Calculated properties

Calculations on the reaction N-H* + Sn(iPr)(NMe2)3 → N-Sn(iPr)(NMe2)2* + HNMe2 (first ligand exchange) on β-Si3N4(0001) with 6.0 NH2 and 6.0 NH per nm² (1.50 nm² cell) with r2SCAN+rVV10 yield a Hirshfeld charge of the reacting Sn atom (at the transition state) of 0.63 e, a highest occupied level of the slab (after the step, with any gaseous product gone, relative to vacuum) of -4.32 eV, a lowest unoccupied level of the slab (after the step, with any gaseous product gone, relative to vacuum) of -0.69 eV and a change in the cell's outward dipole (after the step, with any gaseous product gone, from the surface before the step) of -0.07 e Å.
Calculations on HCOOH adsorbed on the (111) face of iridium already covered with 1.9 cyclopentadienyl ligands per square nanometer (slab cell with a surface area of 1.61 nm²) with optB88-vdW//rev-vdW-DF2 (remark: the same calculation in rev-vdW-DF2 missed its lab check on clean surfaces; the layer has a lower arrangement that the search missed) yield an adsorption energy (negative if bound) of -0.63 eV.
Calculations on a Ti–N defect pair (Ti_Hf–N_i) in monoclinic hafnia (P21/c, #14) (net spin moment: 1 μB for charge 0, 0 μB for charge -1) with DFT-HSE06 (remark: one charge is never the lowest (negative U); the host also self-traps holes; such values missed their lab check) yield an emission width at 0 K (hole capture at charge -1) of 0.56 eV.
With rev-vdW-DF2, we obtain for CH3CH(CH2)CH3 adlayer on Al-terminated NiAl(100) (slab cell with a surface area of 1.0 nm²) a work function (4.0 per nm²) of 3.91 eV, a mean Bader charge per adsorbate (4.0 per nm²) of -0.76 e, a work function (5.0 per nm²) of 3.92 eV and a mean Bader charge per adsorbate (5.0 per nm²) of -0.74 e.